{"compound": "cubic Au-In compound AuIn₂", "space_group": "No. 225", "system": "Ge_Au center, 1 in 8", "method": "SOGGA", "remark": "doubtful: it includes the strain energy of another functional's geometry", "substitution energy [eV]": 1.10}
{"compound": "2H-copper(I) aluminate", "system": "Br_O center, 1 in 16", "method": "PBEsol+U", "remark": "doubtful: the moment doesn't fit the electron count, so bands are partly filled on this k-mesh", "calculated widest gap near the Fermi level [eV]": 1.421, "calculated gap between filled and empty levels [eV]": 0.000}
{"compound": "tetragonal Ti-Au compound TiAu₂", "space_group": "No. 139", "system": "Ge_Au center, 1 in 18", "method": "r2SCAN meta-GGA", "lattice constant a [Å]": 3.417, "lattice constant c [Å]": 8.688, "mean distance from the doped site to its 10 nearest neighbours [Å]": 2.817, "change in volume per atom [%]": 0.206}
{"compound": "tetragonal iron distannide", "space_group": "No. 140", "system": "Ir_Fe center, 1 in 8", "method": "optB88-vdW", "remark": "not the ground state; doubtful: it includes the strain energy of another functional's geometry", "substitution energy [eV]": -0.60}
{"compound": "monoclinic Sr-Ca-Sn compound Sr₃Ca₃Sn₁₀", "space_group": "No. 5", "method": "HSE06 hybrid DFT", "density of states within about 0.4 eV of the Fermi level [states/eV per atom]": 0.336, "energy of mixing from Sr3Sn5 and Ca3Sn5 in the Cmcm structure [meV/atom]": 14.33}
{"compound": "tetragonal iron cobalt boride Fe₂CoB₂", "space_group": "No. 127", "system": "(101)-oriented surface, 3.8 Å film", "method": "r2SCAN meta-GGA", "remark": "doubtful", "work function [eV]": 4.42}
{"compound": "tetragonal Hf-Rh-Cu compound Hf₄RhCu", "space_group": "No. 123", "system": "Rh_Hf (q = 0) center (next to 9 Hf and 4 Rh), 24-atom cell", "method": "r2SCAN meta-GGA", "mean outward shift of the defect site's first shell of neighbours [Å]": -0.004, "largest shift of a host atom [Å]": 0.120}
{"compound": "hexagonal Sc-Ag-Sn compound ScAgSn", "space_group": "No. 187", "system": "(11-20)-oriented surface, 11.7 Å film", "method": "r2SCAN meta-GGA", "work function [eV]": 4.29}